The reaction CH3O3S* + H* → MeSO3H at a full inhibitor layer of methanesulfonic acid (bound by MeSO3H + OH* → CH3SO3* + H2O; 4.2 per nm²) on OH-terminated amorphous HfO<sub>2</sub> (6.7 OH nm⁻²) (1.19 nm² surface unit cell) was studied in ωB97M-V//r²SCAN+rVV10 (remark: r2SCAN+rVV10 missed its lab check on layers' densities and losses; a higher saddle may lie on the way; one patch of a glass that a learned potential made), where its activation energy E<sub>a</sub> equals 1.39 eV.
Within HSE06-D3(BJ)//r²SCAN+rVV10, the etch step (*Si)SiCl3 + Cl(g) → *Si• + SiCl4(g) (Cl• breaking the last Si-Si back bond; once the site has reacted with 2 Cl2; Ge in place of one of the site's Si neighbours) on Si(100)-(2×1), with one Cl on each dimer atom (1.18 nm² cell) (remark: this method missed its lab check on barriers; a lower path may exist; includes the strain of a crowded layer; semilocal DFT tends to lower or remove radicals' barriers) is found to have a reaction barrier with respect to the adsorbed reactant of 0.62 eV and an activation energy of the reverse reaction, measured from the adsorbed products of 4.93 eV.